Calculated properties

interstitial Rb solute atom in hydrogen-containing amorphous silicon nitride (SiN:H, 20% H), q = +1 e, averaged over the simulation cells by DFT (r2SCAN) (remark: the glass is a bond-switching model) -> Bader charge on the rubidium (Rb) atom at the migration transition state 0.80 e, total magnetic moment at the transition state of migration 0 μB, distance between Rb and the closest neighboring atom in the activated state of migration 2.33 Å, strain energy of the glass at the transition state of migration 1.55 eV
an extra Rb atom in organosilicate glass (SiCOH) with CH2 as a quarter of its bridges, charge +1, mean over cells' lowest sites by DFT (r2SCAN) (remark: the glass is a bond-switching model) -> Rb Bader charge 0.93 e, total magnetic moment 0 μB